{"compound": "beta-Si3N4", "space_group": "P63/m", "system": "C on Si's site next to a vacancy of N, charge -2, spin 1/2, on the N site with 3 Si at a mean 1.74 Å, about C1 symmetry, nucleus: N with 1 C at 1.45 Å and 2 Si at 1.72 to 1.75 Å, 1.45 Å from the atom with the most spin", "method": "r2SCAN on HSE06 geometries", "e²Qq/h (¹⁴N) [MHz]": -3.45, "Voronoi spin population of the atom [electrons]": 0.033}
{"compound": "Si2N2O", "space_group": "Cmc21", "system": "vacancy of N next to interstitial H, charge +1, spin 1/2, about C1 symmetry, nucleus: N with 3 Si at 1.69 to 1.74 Å, 1.69 Å from the atom with the most spin", "method": "r2SCAN on HSE06 geometries", "remark": "this charge is never the stable one", "e²Qq/h (¹⁴N) [MHz]": -1.66, "Voronoi spin population of the atom [electrons]": 0.085}
{"compound": "h-BN", "space_group": "P63/mmc", "system": "V_B–V_N pair, at the measured lattice, charge -1, spin 1/2, about C2v symmetry, nucleus: N with 2 B at 1.39 to 1.40 Å, with the most spin, mean of 2 alike", "method": "HSE06", "remark": "the sign means little, as η is near 1", "e²Qq/h (¹⁴N) [MHz]": -0.87, "EFG asymmetry (Vxx − Vyy)/Vzz": 0.98}
{"compound": "wurtzite GaN", "space_group": "P63mc", "system": "Fe on Ga's site next to a vacancy of Ga, charge -3, spin 5/2, about C1 symmetry, nucleus: N with 1 Fe at 1.83 Å and 2 Ga at 1.85 to 1.86 Å, 1.83 Å from the atom with the most spin", "method": "r2SCAN on HSE06 geometries", "e²Qq/h (¹⁴N) [MHz]": 1.24, "Voronoi spin population of the atom [electrons]": 0.371}